First-principles data

Formula; System; Theory; Remark; Thermodynamic transition level ε(+2/+1) relative to the 4H-SiC valence band maximum [eV]
interstitial C near the interface of SiO2 on the polar faces of 4H-SiC; 6.8 Å into the 4H-SiC from interface 1, the Si face, (0001), of 4H-SiC against SiO2, bonded to 1 C + 2 Si at charge +2, bonded to 1 C + 3 Si at charge -2; TASK; "one site in one model; a lower state of another sort isn't counted; the same calculation in HSE06 missed its lab check"; 0.86